rutile SnO2 [P42/mnm], La on Sn's site | r2SCAN with HSE06 band edges + a polaron self-interaction correction (remark: this method missed its lab check on levels) | zero phonon line (electron capture at charge 0): 1.90 eV | relaxation energy (electron capture at charge 0): 1.09 eV | mean phonon energy (electron capture at charge 0): 57 meV | lower bound on the Huang Rhys factor (electron capture at charge 0): 19.2 | classical barrier to nonradiative capture (electron capture at charge 0): 0.15 eV | emission width at 300 K (electron capture at charge 0): 0.65 eV
triclinic hafnium zirconate [P-1], Pb incorporated on the Zr sublattice, alloy with ordered site occupancies | r2SCAN with HSE06 band edges | zero phonon line (hole capture at charge -2): 2.96 eV | relaxation energy (hole capture at charge -2): 0.84 eV | mean phonon energy (hole capture at charge -2): 64 meV | lower bound on the Huang Rhys factor (hole capture at charge -2): 13.2 | classical barrier to nonradiative capture (hole capture at charge -2): 1.34 eV | emission width at 300 K (hole capture at charge -2): 0.59 eV
alpha-Si3N4 [P31c], Pt on Si's site, on the 6c site with 4 N neighbours at a mean 1.74 Å | hybrid DFT (HSE06) | zero phonon line (hole capture at charge -2): 3.59 eV | relaxation energy (hole capture at charge -2): 0.83 eV | mean phonon energy (hole capture at charge -2): 78 meV | lower bound on the Huang Rhys factor (hole capture at charge -2): 10.6 | classical barrier to nonradiative capture (hole capture at charge -2): 2.31 eV | emission peak if radiative (hole capture at charge -2): 2.76 eV
Si2ON2 [Cmc21], Al on Si's site | r2SCAN with HSE06 band edges + a polaron self-interaction correction (remark: this method missed its lab check on levels) | zero phonon line (electron capture at charge 0): 5.19 eV | relaxation energy (electron capture at charge 0): 0.99 eV | mean phonon energy (electron capture at charge 0): 95 meV | lower bound on the Huang Rhys factor (electron capture at charge 0): 10.4 | classical barrier to nonradiative capture (electron capture at charge 0): 4.44 eV | emission width at 300 K (electron capture at charge 0): 0.74 eV
alpha-GeTe [R3m], interstitial B | hybrid DFT (HSE06) (remark: a lower state may be missing; a charge may not be stable; this method missed its lab check on levels) | zero phonon line (hole capture at charge -3): 0.43 eV | relaxation energy (hole capture at charge -3): 0.12 eV | mean phonon energy (hole capture at charge -3): 16 meV | lower bound on the Huang Rhys factor (hole capture at charge -3): 7.7 | classical barrier to nonradiative capture (hole capture at charge -3): 0.19 eV | emission peak if radiative (hole capture at charge -3): 0.31 eV
anatase (titanium(IV) oxide), Fe incorporated on the Ti sublattice | hybrid DFT (HSE06) (remark: a charge may not be stable; this method missed its lab check on levels) | zero phonon line (electron capture at charge 0): 2.59 eV | relaxation energy (electron capture at charge 0): 1.18 eV | mean phonon energy (electron capture at charge 0): 79 meV | lower bound on the Huang Rhys factor (electron capture at charge 0): 14.9 | classical barrier to nonradiative capture (electron capture at charge 0): 0.42 eV | emission peak if radiative (electron capture at charge 0): 1.41 eV
GeAsSe [Pnna], N on Se's site | DD-RSH-CAM (remark: this method missed its lab check on levels) | zero phonon line (electron capture at charge 0): 1.48 eV | relaxation energy (electron capture at charge 0): 0.42 eV | mean phonon energy (electron capture at charge 0): 36 meV | lower bound on the Huang Rhys factor (electron capture at charge 0): 11.4 | classical barrier to nonradiative capture (electron capture at charge 0): 0.67 eV | emission peak if radiative (electron capture at charge 0): 1.06 eV
cubic diamond (carbon), substitutional Hf atom | r2SCAN with HSE06 band edges | zero phonon line (electron capture at charge +1): 4.57 eV | relaxation energy (electron capture at charge +1): 0.30 eV | mean phonon energy (electron capture at charge +1): 93 meV | lower bound on the Huang Rhys factor (electron capture at charge +1): 3.2 | classical barrier to nonradiative capture (electron capture at charge +1): 15.18 eV | emission width at 300 K (electron capture at charge +1): 0.41 eV
rhombohedral lead zirconate titanate 50/50 [R3m], H incorporated on the O sublattice, 9b site, 1 Ti and 1 Zr neighbors at an average distance of 2.05 Å | r2SCAN with HSE06 band edges + a polaron self-interaction correction (remark: a charge may not be stable; this method missed its lab check on levels) | zero phonon line (hole capture at charge 0): 3.23 eV | relaxation energy (hole capture at charge 0): 0.87 eV | mean phonon energy (hole capture at charge 0): 78 meV | classical barrier to nonradiative capture (hole capture at charge 0): 1.60 eV | emission width at 300 K (hole capture at charge 0): 0.64 eV
zinc telluride, Sn incorporated on the Zn sublattice | r2SCAN+rVV10 with HSE06 band edges | zero phonon line (electron capture at charge +1): 1.28 eV | relaxation energy (electron capture at charge +1): 0.46 eV | emission width at 300 K (electron capture at charge +1): 0.37 eV
monoclinic YAl3N4 [Cm], B incorporated on the N sublattice, chemically ordered alloy, host site 2a with 2 Al/2 Y coordination, d_avg = 1.99 Å | hybrid DFT (HSE06) (remark: a charge may not be stable) | zero phonon line (hole capture at charge +1): 2.36 eV | relaxation energy (hole capture at charge +1): 0.66 eV | mean phonon energy (hole capture at charge +1): 97 meV | lower bound on the Huang Rhys factor (hole capture at charge +1): 6.9 | classical barrier to nonradiative capture (hole capture at charge +1): 1.08 eV | emission peak if radiative (hole capture at charge +1): 1.69 eV
cristobalite-like germanium(IV) selenide [I-42d], Fe incorporated on the Ge sublattice | r2SCAN+rVV10 with HSE06 band edges (remark: this method missed its lab check on levels) | zero phonon line (electron capture at charge 0): 1.64 eV | relaxation energy (electron capture at charge 0): 0.18 eV | mean phonon energy (electron capture at charge 0): 26 meV | lower bound on the Huang Rhys factor (electron capture at charge 0): 6.9 | classical barrier to nonradiative capture (electron capture at charge 0): 3.05 eV | emission width at 300 K (electron capture at charge 0): 0.23 eV
elemental silicon, substitutional Ag atom | r2SCAN with HSE06 band edges | zero phonon line (electron capture at charge +1): 0.71 eV
ferroelectric orthorhombic hafnium(IV) oxide, K incorporated on the Hf sublattice | DD-RSH-CAM (remark: a charge may not be stable) | zero phonon line (electron capture at charge -2): 4.68 eV | relaxation energy (electron capture at charge -2): 1.73 eV | mean phonon energy (electron capture at charge -2): 63 meV | lower bound on the Huang Rhys factor (electron capture at charge -2): 27.5 | classical barrier to nonradiative capture (electron capture at charge -2): 1.26 eV | emission peak if radiative (electron capture at charge -2): 2.95 eV
ferroelectric lithium metaniobate [R3c], F incorporated on the O sublattice | hybrid DFT (HSE06) (remark: this method missed its lab check on levels) | zero phonon line (hole capture at charge 0): 4.53 eV | relaxation energy (hole capture at charge 0): 0.95 eV | mean phonon energy (hole capture at charge 0): 86 meV | lower bound on the Huang Rhys factor (hole capture at charge 0): 11.1 | classical barrier to nonradiative capture (hole capture at charge 0): 3.37 eV | emission peak if radiative (hole capture at charge 0): 3.58 eV
alpha-quartz germanium(IV) oxide [P3121], Cu interstitial | hybrid DFT (HSE06) (remark: a lower state may be missing; a less sure level; this method missed its lab check on levels) | zero phonon line (electron capture at charge +2): 3.74 eV | relaxation energy (electron capture at charge +2): 1.50 eV | mean phonon energy (electron capture at charge +2): 53 meV | lower bound on the Huang Rhys factor (electron capture at charge +2): 28.2 | classical barrier to nonradiative capture (electron capture at charge +2): 0.83 eV | emission peak if radiative (electron capture at charge +2): 2.24 eV
tetragonal tin(II) oxide, Ta interstitial | DD-RSH-CAM (remark: an unsure finite-size correction; a lower state may be missing; a charge may not be stable; this method missed its lab check on levels) | zero phonon line (hole capture at charge +1): 0.28 eV
alpha-quartz silicon(IV) oxide [P3221], Pt incorporated on the Si sublattice | r2SCAN with HSE06 band edges | zero phonon line (electron capture at charge 0): 4.07 eV | relaxation energy (electron capture at charge 0): 1.06 eV | mean phonon energy (electron capture at charge 0): 89 meV | lower bound on the Huang Rhys factor (electron capture at charge 0): 11.9 | classical barrier to nonradiative capture (electron capture at charge 0): 2.14 eV | emission width at 300 K (electron capture at charge 0): 0.75 eV
2H-molybdenum(IV) selenide [P63/mmc], Ga incorporated on the Mo sublattice | r2SCAN+rVV10 with HSE06 band edges (remark: this method missed its lab check on levels) | zero phonon line (electron capture at charge 0): 0.86 eV | relaxation energy (electron capture at charge 0): 0.08 eV | emission width at 300 K (electron capture at charge 0): 0.15 eV
2H-tungsten(IV) selenide, Na incorporated on the W sublattice | r2SCAN+rVV10 with HSE06 band edges | zero phonon line (hole capture at charge -2): 0.94 eV | relaxation energy (hole capture at charge -2): 0.06 eV | emission width at 300 K (hole capture at charge -2): 0.13 eV
3C-carborundum [F-43m], Y incorporated on the Si sublattice | r2SCAN with HSE06 band edges (remark: this method missed its lab check on levels) | zero phonon line (hole capture at charge -1): 1.14 eV | relaxation energy (hole capture at charge -1): 0.37 eV | mean phonon energy (hole capture at charge -1): 39 meV | lower bound on the Huang Rhys factor (hole capture at charge -1): 9.4 | classical barrier to nonradiative capture (hole capture at charge -1): 0.40 eV | emission width at 300 K (hole capture at charge -1): 0.35 eV
tetragonal GeSi3 [P-4m2], P interstitial, alloy with ordered site occupancies | r2SCAN with HSE06 band edges (remark: a lower state may be missing; a charge may not be stable; this method missed its lab check on levels) | zero phonon line (electron capture at charge +1): 0.52 eV | relaxation energy (electron capture at charge +1): 0.17 eV | mean phonon energy (electron capture at charge +1): 22 meV | classical barrier to nonradiative capture (electron capture at charge +1): 0.18 eV | emission width at 300 K (electron capture at charge +1): 0.23 eV
cubic Y2O3 [Ia-3], interstitial C | r2SCAN with HSE06 band edges (remark: a lower state may be missing) | zero phonon line (hole capture at charge +1): 3.00 eV | relaxation energy (hole capture at charge +1): 1.28 eV | mean phonon energy (hole capture at charge +1): 85 meV | lower bound on the Huang Rhys factor (hole capture at charge +1): 15.0 | classical barrier to nonradiative capture (hole capture at charge +1): 0.58 eV | emission width at 300 K (hole capture at charge +1): 0.80 eV
orthorhombic germanium(II) selenide, F incorporated on the Se sublattice | r2SCAN+rVV10 with HSE06 band edges (remark: this method missed its lab check on levels) | zero phonon line (electron capture at charge 0): 0.73 eV
MgAl2O4 spinel [Fd-3m], interstitial Cl | DD-RSH-CAM (remark: a lower state may be missing; not converged with the cell's size; the guest may have taken a host atom's site; this method missed its lab check on levels) | zero phonon line (hole capture at charge -1): 5.07 eV | relaxation energy (hole capture at charge -1): 2.10 eV | mean phonon energy (hole capture at charge -1): 66 meV | lower bound on the Huang Rhys factor (hole capture at charge -1): 31.8 | classical barrier to nonradiative capture (hole capture at charge -1): 1.05 eV | emission peak if radiative (hole capture at charge -1): 2.97 eV
monoclinic GaAl7N8 [Cm], Pt incorporated on the Al sublattice, ordered-alloy cell, site 2a, N coordination number 4, mean interatomic distance to these N atoms 1.90 Å | DD-RSH-CAM | zero phonon line (hole capture at charge -1): 3.33 eV | relaxation energy (hole capture at charge -1): 0.74 eV | mean phonon energy (hole capture at charge -1): 65 meV | lower bound on the Huang Rhys factor (hole capture at charge -1): 11.5 | classical barrier to nonradiative capture (hole capture at charge -1): 2.25 eV | emission peak if radiative (hole capture at charge -1): 2.58 eV
CuAu-ordered GaAlAs2 [P-4m2], Sn incorporated on the As sublattice, alloy with ordered site occupancies | hybrid DFT (HSE06) (remark: a lower state may be missing; not checked against measurements) | zero phonon line (electron capture at charge 0): 1.34 eV | relaxation energy (electron capture at charge 0): 0.24 eV | mean phonon energy (electron capture at charge 0): 29 meV | lower bound on the Huang Rhys factor (electron capture at charge 0): 8.3 | classical barrier to nonradiative capture (electron capture at charge 0): 1.25 eV | emission peak if radiative (electron capture at charge 0): 1.10 eV
corundum (aluminum(III) oxide), Mn interstitial | r2SCAN with HSE06 band edges (remark: a lower state may be missing) | zero phonon line (hole capture at charge +1): 4.80 eV | relaxation energy (hole capture at charge +1): 1.19 eV | mean phonon energy (hole capture at charge +1): 89 meV | lower bound on the Huang Rhys factor (hole capture at charge +1): 13.4 | classical barrier to nonradiative capture (hole capture at charge +1): 2.73 eV | emission width at 300 K (hole capture at charge +1): 0.79 eV
tetragonal lead(II) titanate, Cu incorporated on the Pb sublattice | DD-RSH-CAM (remark: this method missed its lab check on levels) | zero phonon line (hole capture at charge -1): 3.25 eV | relaxation energy (hole capture at charge -1): 1.79 eV | mean phonon energy (hole capture at charge -1): 47 meV | lower bound on the Huang Rhys factor (hole capture at charge -1): 38.2 | classical barrier to nonradiative capture (hole capture at charge -1): 0.30 eV | emission peak if radiative (hole capture at charge -1): 1.47 eV
tetragonal barium metatitanate [P4mm], As incorporated on the Ba sublattice | hybrid DFT (HSE06) (remark: the perfect host is probably unstable at 0 K) | zero phonon line (electron capture at charge +2): 2.68 eV | relaxation energy (electron capture at charge +2): 1.62 eV | mean phonon energy (electron capture at charge +2): 63 meV | classical barrier to nonradiative capture (electron capture at charge +2): 0.17 eV | emission peak if radiative (electron capture at charge +2): 1.06 eV | emission width at 300 K (electron capture at charge +2): 0.82 eV
zinc-blende GaP [F-43m], interstitial Ti | r2SCAN with HSE06 band edges (remark: a lower state may be missing) | zero phonon line (electron capture at charge +2): 1.66 eV | relaxation energy (electron capture at charge +2): 0.13 eV | mean phonon energy (electron capture at charge +2): 33 meV | lower bound on the Huang Rhys factor (electron capture at charge +2): 3.9 | classical barrier to nonradiative capture (electron capture at charge +2): 4.56 eV | emission width at 300 K (electron capture at charge +2): 0.20 eV
2H-moly disulfide [P63/mmc], Ti interstitial | r2SCAN+rVV10 with HSE06 band edges (remark: a lower state may be missing) | zero phonon line (hole capture at charge +1): 1.18 eV | relaxation energy (hole capture at charge +1): 0.08 eV | emission width at 300 K (hole capture at charge +1): 0.15 eV